When the Ge_Zr–N_O pair in monoclinic zirconium oxide (q = -1, 4-coordinate O site, point group C1) is calculated with PBEsol at r²SCAN's lattice, the N–Ge bond length at the defect is 1.875 Å.

When the Ge_In–N_O pair in cubic indium sesquioxide (q = 0, point group C1) is calculated with r2SCAN, the N–Ge bond length at the defect is 1.921 Å and the net spin magnetic moment is 0 μB.

We ran HSE06 at r²SCAN's lattice on Ge on Al's site next to N on O's site in α-Al2O3 (space group R-3c) (charge 0, C1 symmetry) and found that its N–Ge bond length at the defect is 1.784 Å.